Computed values

We ran r2SCAN+rVV10 with HSE06 band edges on Fm-3m YSb(100) on C2/m As2Te3(201) (remark: this method failed a lab check: a barrier's change between two metals on one substrate) and found that its electron barrier is 0.0769 eV and its hole barrier is 0.588 eV.

When Fm-3m HfN(100) on F-43m BeTe(110) is calculated with r2SCAN+rVV10 with HSE06 band edges (remark: this method failed a lab check: a barrier's change between two metals on one substrate), the electron barrier is 0.923 eV and the hole barrier is 1.46 eV.

We ran r2SCAN+rVV10 with HSE06 band edges on an ErAs(100)/Sb2Se3(100) Schottky contact (remark: this method failed a lab check: a barrier's change between two metals on one substrate; 4f levels left out) and found that its electron barrier is 0.179 eV and its hole barrier is 1.16 eV.

We ran r2SCAN+rVV10 with HSE06 band edges on Fm-3m LaTe(100) on R-3m MgCN2(01-12) (remark: this method failed a lab check: a barrier's change between two metals on one substrate) and found that its electron barrier is 0.852 eV and its hole barrier is 4.17 eV.